In on Al's site near the interface of Al2O3 on As-terminated In0.5Ga0.5As(001), 0.2 Å into the amorphous Al2O3 from interface 1, the upper As-terminated (001) face of In0.5Ga0.5As against Al2O3, at a site bonded to 1 As + 4 O; r2SCAN meta-GGA (remark: one site in one model; shallow levels aren't counted; includes a wider rearrangement of the stack); charge state stable throughout the band gap of In0.5Ga0.5As 0.00 e